Simulation summary

InGaZnO4 (amorphous, quench rate = 270 K/ps), Ga atom (neighbours O at 1.82, 1.87 and 1.91 Å; H at 1.55 Å; nearest metal Ga at 3.12 Å; 1.55 Å from the defect) at an O vacancy holding one H (charge -1; as H on metal; the missing O was bonded to 1 In, 1 Ga and 2 Zn; nearest metals Ga at 1.9 Å, Zn at 2.4 Å, Zn at 2.5 Å, In at 2.9 Å and Ga at 3.4 Å) / HSE06 ΔSCF on r²SCAN geometries (remark: not checked against measurements; a learned potential made the glass; it may ionize in a larger cell; metals trap two of the electrons, and in HSE06 such forms are almost never as stable as charge +1; without the cell's charged background, about 0.2 eV higher per unit of positive charge) / core-level Ga 2p binding-energy shift (relative to its element's mean in the defect-free film) -0.03 eV
amorphous HfO2 on amorphous InGaZnO4, Ga atom (bonded to 3 O at 1.87 to 1.94 Å and 1 In at 2.70 Å; 1.7 Å from the defect's centre; 6.8 Å into the amorphous InGaZnO4 from the interface) at an O vacancy (charge 0; 5.2 Å into the amorphous InGaZnO4 from the interface) in a stack / r²SCAN ΔSCF on HSE06 geometries (remark: atoms' shifts narrowly missed their lab check; one small model of the interface) / core-level Ga 2p binding-energy shift (relative to the same atom without the defect) -0.48 eV
indium gallium oxide (amorphous, 3 In per 1 Ga), Ga atom (neighbours O at 1.87, 1.91, 1.95, 1.95 and 2.04 Å; nearest metal In at 2.99 Å; 2.52 Å from the defect) at interstitial H (charge +1; as a hydroxyl; nearest metals Ga at 2.4 Å, In at 2.5 Å, Ga at 2.5 Å, In at 2.6 Å and In at 3.3 Å) / r²SCAN ΔSCF (remark: not checked against measurements; a learned potential made the glass; without the cell's charged background, about 0.2 eV higher per unit of positive charge) / core-level Ga 2p binding-energy shift (relative to its element's mean in the defect-free film) -0.01 eV
amorphous In-Ga-Zn oxide (In:Ga:Zn = 1:2:1), Ga atom (neighbours O at 1.85, 1.86, 1.88 and 2.28 Å; H at 1.66 Å; nearest metal Ga at 2.87 Å; 1.66 Å from the defect) at an O vacancy holding two H (charge 0; as two H on metals; the missing O was bonded to 1 In, 2 Ga and 1 Zn; nearest metals Zn at 1.9 Å, Ga at 2.0 Å, In at 2.2 Å, Ga at 3.0 Å and Ga at 3.2 Å) / LAK ΔSCF on r²SCAN geometries (remark: not checked against measurements; a learned potential made the glass; includes a lasting rearrangement of the glass) / core-level Ga 2p binding-energy shift (relative to its element's mean in the defect-free film) -0.21 eV
amorphous form of Ga2O3, Ga atom (with a share of the trapped electrons; neighbours O at 1.88, 1.97 and 1.99 Å; nearest metal Ga at 2.67 Å; 1.55 Å from the defect) at an O vacancy (charge 0; the missing O was bonded to 3 Ga; nearest metals Ga at 1.5 Å, Ga at 1.6 Å, Ga at 2.2 Å, Ga at 3.4 Å and Ga at 3.5 Å) / LAK ΔSCF on r²SCAN geometries (remark: not checked against measurements; a learned potential made the glass) / core-level Ga 2p binding-energy shift (relative to its element's mean in the defect-free film) -0.65 eV
wurtzite GaN [P6_3mc, #186], Al_{Ga}-H_{i} associate, charge +1, atom: Ga with 4 N at 1.88 to 2.43 Å and 1 H at 1.92 Å, 1.9 Å from the defect / HSE06 ΔSCF on r²SCAN geometries (remark: such values missed their lab check, which had only other elements) / core-level Ga 2p binding-energy shift (relative to the perfect crystal) 1.22 eV
amorphous In-Ga-Zn oxide (In:Ga:Zn = 1:3:2), Ga atom (with a share of the trapped electrons; neighbours O at 1.84, 1.89 and 1.91 Å; nearest metal In at 2.70 Å; 1.37 Å from the defect) at an O vacancy holding one H (charge -1; as H on metal; the missing O was bonded to 3 Ga; nearest metals Ga at 1.4 Å, In at 2.1 Å, Zn at 2.4 Å, Ga at 3.3 Å and Ga at 3.4 Å) / LAK ΔSCF on r²SCAN geometries (remark: not checked against measurements; a learned potential made the glass; metals trap two of the electrons, and in HSE06 such forms are almost never as stable as charge +1; without the cell's charged background, about 0.2 eV higher per unit of positive charge) / core-level Ga 2p binding-energy shift (relative to its element's mean in the defect-free film) -0.67 eV
amorphous mixed oxide of indium, gallium and zinc in the atomic proportions 4:2:3, Ga atom (neighbours O at 1.80, 1.83, 1.85 and 1.86 Å; nearest metal Ga at 2.97 Å), defect-free, quenched sample 5 / HSE06 ΔSCF on r²SCAN geometries (remark: not checked against measurements; a learned potential made the glass) / core-level Ga 2p binding-energy shift (relative to its element's mean in the defect-free film) -0.61 eV
amorphous In-Ga-Zn oxide (In:Ga:Zn = 1:3:6), Ga atom (neighbours O at 1.86, 1.90 and 1.91 Å; H at 1.59 Å; nearest metal Zn at 2.90 Å; 1.59 Å from the defect) at an O vacancy holding two H (charge +2; as one H on metal and a hydroxyl; the missing O was bonded to 1 Ga and 3 Zn; nearest metals Ga at 1.8 Å, Zn at 2.1 Å, Zn at 2.3 Å, Zn at 2.8 Å and Zn at 3.3 Å) / LAK ΔSCF on r²SCAN geometries (remark: not checked against measurements; a learned potential made the glass; the structure isn't a minimum in HSE06; without the cell's charged background, about 0.2 eV higher per unit of positive charge) / core-level Ga 2p binding-energy shift (relative to its element's mean in the defect-free film) 0.43 eV
gallium zinc oxide (amorphous, 1 Ga per 1 Zn), metal with a share of the trapped electrons at an O vacancy holding one H (charge -1; with two electrons trapped on metals) / LAK ΔSCF on r²SCAN geometries (remark: not checked against measurements; a learned potential made the glass; without the cell's charged background, about 0.2 eV higher per unit of positive charge; most sites are probably less stable than at charge +1) / core-level Ga 2p binding-energy shift (relative to its element's mean in the defect-free film, mean over 8 sites where that is Ga) -0.68 eV / core-level Ga 2p binding-energy shift (relative to its element's mean in the defect-free film, lowest of 8 sites where that is Ga) -1.18 eV / core-level Ga 2p binding-energy shift (relative to its element's mean in the defect-free film, highest of 8 sites where that is Ga) -0.39 eV / core-level Zn 2p binding-energy shift (relative to its element's mean in the defect-free film, mean over 4 sites where that is Zn) -0.05 eV / core-level Zn 2p binding-energy shift (relative to its element's mean in the defect-free film, lowest of 4 sites where that is Zn) -0.55 eV / core-level Zn 2p binding-energy shift (relative to its element's mean in the defect-free film, highest of 4 sites where that is Zn) 0.34 eV
gallium zinc oxide (amorphous, 1 Ga per 5 Zn), Ga atom (neighbours O at 1.83, 1.86, 1.86 and 1.89 Å; nearest metal Zn at 2.83 Å), defect-free, quenched sample 2 / HSE06 ΔSCF on r²SCAN geometries (remark: not checked against measurements; a learned potential made the glass) / core-level Ga 2p binding-energy shift (relative to its element's mean in the defect-free film) 0.10 eV
c-In2O3, Ga_{In}-O_{i} associate, charge +2, on the In site with 6 O at 2.13 to 2.23 Å, atom: Ga with 5 O at 1.89 to 2.01 Å, part of the defect / HSE06 ΔSCF on r²SCAN geometries (remark: such values missed their lab check, which had only other elements) / core-level Ga 2p binding-energy shift (relative to Ga on In's site at charge 0) 1.33 eV
amorphous mixed oxide of indium, gallium and zinc in the atomic proportions 2:3:1, Ga atom (neighbours O at 1.82, 1.84, 1.86 and 1.89 Å; nearest metal Zn at 2.87 Å; 2.94 Å from the defect) at interstitial H (charge +1; as a hydroxyl; nearest metals Ga at 2.4 Å, Ga at 2.7 Å, In at 2.7 Å, Zn at 2.8 Å and Ga at 2.9 Å) / LAK ΔSCF on r²SCAN geometries (remark: not checked against measurements; a learned potential made the glass; without the cell's charged background, about 0.2 eV higher per unit of positive charge) / core-level Ga 2p binding-energy shift (relative to its element's mean in the defect-free film) -0.09 eV
amorphous In-Ga-Zn oxide (In:Ga:Zn = 1:1:2), metal atom (of those within 4 Å) whose 1s level changes most at interstitial H (charge +1) / HSE06 ΔSCF on r²SCAN geometries (remark: not checked against measurements; a learned potential made the glass; without the cell's charged background, about 0.2 eV higher per unit of positive charge) / core-level Ga 2p binding-energy shift (relative to its element's mean in the defect-free film, mean over 7 sites where that is Ga) 0.15 eV / core-level Ga 2p binding-energy shift (relative to its element's mean in the defect-free film, lowest of 7 sites where that is Ga) -0.23 eV / core-level Ga 2p binding-energy shift (relative to its element's mean in the defect-free film, highest of 7 sites where that is Ga) 0.26 eV
gallium zinc oxide (amorphous, 5 Ga per 1 Zn), nearest metal to an H on metal at an O vacancy holding one H (charge -1; with two electrons trapped on metals) / HSE06 ΔSCF on r²SCAN geometries (remark: not checked against measurements; a learned potential made the glass; without the cell's charged background, about 0.2 eV higher per unit of positive charge; most sites are probably less stable than at charge +1) / core-level Ga 2p binding-energy shift (relative to its element's mean in the defect-free film, mean over 4 sites where that is Ga) -0.55 eV / core-level Ga 2p binding-energy shift (relative to its element's mean in the defect-free film, lowest of 4 sites where that is Ga) -0.82 eV / core-level Ga 2p binding-energy shift (relative to its element's mean in the defect-free film, highest of 4 sites where that is Ga) -0.34 eV
gallium zinc oxide (amorphous, 2 Ga per 1 Zn), Ga atom (neighbours O at 1.85, 1.93, 2.02 and 2.03 Å; H at 1.61 Å; nearest metal Ga at 2.72 Å; 1.61 Å from the defect) at an O vacancy holding one H (charge +1; as H on metal; the missing O was bonded to 3 Ga; nearest metals Ga at 1.9 Å, Ga at 2.4 Å, Ga at 2.6 Å, Ga at 3.0 Å and Zn at 3.3 Å) / LAK ΔSCF on r²SCAN geometries (remark: not checked against measurements; a learned potential made the glass; includes a lasting rearrangement of the glass; without the cell's charged background, about 0.2 eV higher per unit of positive charge) / core-level Ga 2p binding-energy shift (relative to its element's mean in the defect-free film) -0.97 eV
amorphous mixed oxide of indium, gallium and zinc in the atomic proportions 2:2:1, nearest metal to an H on metal at interstitial H (charge -1) / LAK ΔSCF on r²SCAN geometries (remark: not checked against measurements; a learned potential made the glass; without the cell's charged background, about 0.2 eV higher per unit of positive charge; some sites include a lasting rearrangement of the glass; most sites probably have a lower form) / core-level Ga 2p binding-energy shift (relative to its element's mean in the defect-free film, mean over 10 sites where that is Ga) -0.13 eV / core-level Ga 2p binding-energy shift (relative to its element's mean in the defect-free film, lowest of 10 sites where that is Ga) -0.43 eV / core-level Ga 2p binding-energy shift (relative to its element's mean in the defect-free film, highest of 10 sites where that is Ga) 0.31 eV / core-level Ga 2p binding-energy shift (relative to its element's mean in the defect-free film, mean over the 3 sites where it's bonded to 3 O and 1 H) -0.05 eV / core-level Ga 2p binding-energy shift (relative to its element's mean in the defect-free film, mean over the 6 sites where it's bonded to 4 O and 1 H) -0.13 eV / core-level Zn 2p binding-energy shift (relative to its element's mean in the defect-free film, mean over 7 sites where that is Zn) -0.02 eV
Al2O3 film on the Al0.25Ga0.75N(0001) substrate, Ga atom (bonded to 3 N at 1.87 Å; 2.4 Å from the defect's centre; 5.9 Å into the Al0.25Ga0.75N from the interface at the Ga face (0001) of Al0.25Ga0.75N) at an N vacancy (charge +3; 6.1 Å into the Al0.25Ga0.75N from the interface at the N face (000-1) of Al0.25Ga0.75N) in a stack / r²SCAN ΔSCF on HSE06 geometries (remark: atoms' shifts narrowly missed their lab check; one small model of the interface; the glass has partly ordered) / core-level Ga 2p binding-energy shift (relative to the mean line inside the Al0.25Ga0.75N without the defect) 1.94 eV
amorphous Ga-Zn oxide (Ga:Zn = 1:2), Ga atom (with a share of the trapped electrons; neighbours O at 1.90, 1.92 and 1.94 Å; nearest metal Ga at 2.55 Å; 2.93 Å from the defect) at interstitial H (charge -1; as a hydroxyl; nearest metals Zn at 2.5 Å, Zn at 2.7 Å, Zn at 2.8 Å, Ga at 2.9 Å and Ga at 3.0 Å) / r²SCAN ΔSCF (remark: not checked against measurements; a learned potential made the glass; it may ionize in a larger cell; metals trap two of the electrons, and in HSE06 such forms are almost never as stable as charge +1; without the cell's charged background, about 0.2 eV higher per unit of positive charge) / core-level Ga 2p binding-energy shift (relative to its element's mean in the defect-free film) -1.26 eV